First-principles data

- clean (111) facet of Cu, dichlorobis(cyclopentadienyl)hafnium adsorbed on a full inhibitor layer of aniline (bound by aniline → C6H6N* + ½ H2; 5.4 per nm²), surface cell area 1.48 nm²: r2SCAN+rVV10 shortest distance from the molecule's Cl to an inhibitor's H 2.90 Å, height of the precursor's Hf above the undisturbed layer's top heavy atom 4.2 Å, net Bader charge of the adsorbed molecule 0.00 e
- clean (100) surface of TiN, MoO2Cl2 adsorbed on a full inhibitor layer of butyltrihydroxysilane (bound by Si(nBu)(OH)3 → SiC4H11O3* + ½ H2; 5.6 per nm²), less one molecule per cell,, surface cell area 1.78 nm²: r2SCAN+rVV10 (remark: it binds more strongly between the inhibitors) shortest distance from the molecule's Cl to an inhibitor's H 2.37 Å, shortest distance from the molecule's Mo to an inhibitor's O 1.97 Å, height of the precursor's Mo above the undisturbed layer's top heavy atom -3.2 Å, net Bader charge of the adsorbed molecule -0.30 e
- clean (110) facet of Mo, MoCl5 adsorbed on a full inhibitor layer of acetone (bound by acetone → C3H5O* + ½ H2; 4.6 per nm²), surface cell area 1.54 nm²: r2SCAN+rVV10 (remark: the adsorbed precursor is ionized, so this holds only at about one per cell) shortest distance from the molecule's Cl to an inhibitor's H 2.62 Å, height of the precursor's Mo above the undisturbed layer's top heavy atom 2.7 Å, net Bader charge of the adsorbed molecule -0.84 e
- bare W(110), WCl5 adsorbed on a full inhibitor layer of bis(dimethylamino)dimethylsilane (bound by SiMe2(NMe2)2 → SiC4H12N* + C2H6N*; 1.3 per nm²), 1.48 nm² cell: r2SCAN+rVV10 (remark: it binds more strongly between the inhibitors; the adsorbed precursor is ionized, so this holds only at about one per cell) shortest distance from the molecule's Cl to an inhibitor's H 2.61 Å, height of the precursor's W above the undisturbed layer's top heavy atom 2.6 Å, net Bader charge of the adsorbed molecule -0.72 e